First-principles data

At the HSE level, a neutral V_O center in double perovskite Ba2CdO6Te (30-site supercell) shows a calculated gap between the highest occupied and lowest unoccupied levels of 0.523 eV.

At the HSE level, a neutral Ru_Te center (3-fold site) in Ru3Te8 (R-3, #148) (33-site supercell) shows a calculated gap between the highest occupied and lowest unoccupied levels of 0.045 eV.

According to PBEsol0, an Ag_Mg center (4-fold site) in BMg3N3 (P4/mmm, #123) (1-in-24 replacement) has a calculated gap between the highest occupied and lowest unoccupied levels of 1.212 eV, a total spin moment per cell of 1 μB and a largest local magnetic moment (spin contribution) of 0.320 μB.

At the vdW-DF2 level, a Sb_Se center (site 2 of 2) in Cd3S2Se (R3, #146) (1-in-4 replacement) (remark: doubtful: the moment doesn't fit the electron count, so bands are partly filled on this k-mesh) shows a calculated gap between the highest occupied and lowest unoccupied levels of 0.000 eV.

According to vdW-DF-cx, Pb2Se5Sn8Te5 (P1, #1) has a calculated gap between the highest occupied and lowest unoccupied levels of 0.043 eV.

According to GGA-PBEsol, a P_Se center (site 1 of 2) in Hg7Se2Te5 (Cm, #8) (1-in-6 replacement) has a calculated gap between the highest occupied and lowest unoccupied levels of 0.000 eV.

According to TM, a neutral Ir_Y center in IrYZn4 (F-43m, #216) (24-site supercell) has a calculated gap between the highest occupied and lowest unoccupied levels of 0.000 eV.

According to LDA, a neutral Cu_i center in As4In6NP (Pm, #6) (24-site supercell) has a calculated gap between the highest occupied and lowest unoccupied levels of 0.000 eV.

According to r²SCAN-L, a Bi_Sn center (next to 4 Si) in Ge2Si4Sn (Cm, #8) (1-in-6 replacement) has a calculated gap between the highest occupied and lowest unoccupied levels of 0.000 eV.

At the RS-DDH level, a neutral In interstitial in MoZnInF6 (P312) (27-atom cell) (remark: doubtful: the k-mesh, or the interpolation on it, may be too coarse) shows a calculated gap between the highest occupied and lowest unoccupied levels of 0.000 eV.

According to optB88-vdW, a neutral Pd_S center in braggite PdPt3S4 (32-site supercell) has a calculated gap between the highest occupied and lowest unoccupied levels of 0.200 eV.

At the HSE level, Mn3Sn2S2 (R-3m) (remark: doubtful: the moment doesn't fit the electron count, so bands are partly filled on this k-mesh) shows a calculated gap between the highest occupied and lowest unoccupied levels of 0.000 eV and a largest local magnetic moment (spin contribution) of 1.982 μB.

At the GW (G0W0 from r²SCAN) level, a neutral N interstitial in CsCdN3O6 (R3) (33-atom cell) shows a calculated gap between the highest occupied and lowest unoccupied levels of 2.750 eV.

According to r²SCAN+rVV10, a neutral V_F center (site 2 of 3) in F8Mn3Zn (C222, #21) (36-site supercell) (remark: not the ground state) has a calculated gap between the highest occupied and lowest unoccupied levels of 0.744 eV.

At the HSE level, a neutral Se-on-Mo antisite (site 3 of 4) in Mo4Se5Te3 (Pm) (24-atom cell) shows a calculated gap between the highest occupied and lowest unoccupied levels of 0.000 eV.

According to r²SCAN+D3(BJ)-ATM, an As_Cd center in stannite-type CdCu2SiTe4 (1-in-4 replacement) has a calculated gap between the highest occupied and lowest unoccupied levels of 0.000 eV.

According to DD-RSH-CAM, a P_Se center (site 1 of 3) in Rb2SSb2Se3 (P1, #1) (1-in-12 replacement) has a calculated gap between the highest occupied and lowest unoccupied levels of 1.387 eV, a total spin moment per cell of 1 μB and a largest local magnetic moment (spin contribution) of 0.315 μB.

According to GGA-PBEsol, a neutral N_i center in AlTi3 (P63/mmc, #194) (24-site supercell) has a calculated gap between the highest occupied and lowest unoccupied levels of 0.000 eV.

According to optB88-vdW, a Mn_Fe center in FeNaO2 (Pc, #7) (1-in-8 replacement) has a calculated gap between the highest occupied and lowest unoccupied levels of 0.265 eV.

According to SCAN+rVV10, AsIn4NP2 (Amm2, #38) has a calculated gap between the highest occupied and lowest unoccupied levels of 0.000 eV.

According to HSE, a Sc_Cd center in cinnabar CdTe (1-in-12 replacement) (remark: doubtful: a missing or small moment may come from starting with too little spin, or none) has a calculated gap between the highest occupied and lowest unoccupied levels of 0.000 eV.

At the LDA level, S2Se6Sn3Ti (P3m1, #156) shows a calculated gap between the highest occupied and lowest unoccupied levels of 0.000 eV.

At the GGA-PBEsol level, a neutral V_Sb center (site 2 of 5) in AsIn6Sb5 (C2, #5) (36-site supercell) shows a calculated gap between the highest occupied and lowest unoccupied levels of 0.000 eV.

At the r²SCAN-L level, alpha-AgMgSb shows a calculated gap between the highest occupied and lowest unoccupied levels of 0.125 eV.

According to HSE, Si substituting for N in Sr3NBi (Pm-3m) (1 in 7) has a calculated gap between the highest occupied and lowest unoccupied levels of 0.000 eV.

At the r²SCAN+rVV10 level, a vanadium-on-Cu substitution in wurtzite-stannite Cu2HgS4Si (1-in-8 replacement) shows a calculated gap between the highest occupied and lowest unoccupied levels of 0.000 eV.

According to HSE, a Co_Sn center in ilmenite O3SnZn (1-in-8 replacement) has a calculated gap between the highest occupied and lowest unoccupied levels of 2.129 eV, a total spin moment per cell of 5 μB and a largest local magnetic moment (spin contribution) of 3.301 μB.

According to DD-RSH-CAM, a P_O center (site 5 of 8) in BaHf2O5 (C2/m, #12) (1-in-30 replacement) has a calculated gap between the highest occupied and lowest unoccupied levels of 2.820 eV, a total spin moment per cell of 1 μB and a largest local magnetic moment (spin contribution) of 0.503 μB.

At the DD-r²SCANH level, a Sb_Ge center in Ge2MnOS6Sr2 (P-421m, #113) (1-in-8 replacement) (remark: not the ground state) shows a calculated gap between the highest occupied and lowest unoccupied levels of 1.999 eV, a total spin moment per cell of 19 μB and a largest local magnetic moment (spin contribution) of 4.461 μB.

According to r²SCAN+D3(BJ)-ATM, Br substituting for O (5-fold site) in Cd2SnO4 (Pbam) (12.5% Br) has a calculated gap between the highest occupied and lowest unoccupied levels of 0.000 eV.

According to HSE, a neutral Na_i center in FH4Na5 (R-3m, #166) (30-site supercell) has a calculated gap between the highest occupied and lowest unoccupied levels of 0.000 eV.

At the SCAN level, a C_Ge center (site 8 of 8) in Ge8SiSn3 (Cm, #8) (1-in-24 replacement) shows a calculated gap between the highest occupied and lowest unoccupied levels of 0.000 eV.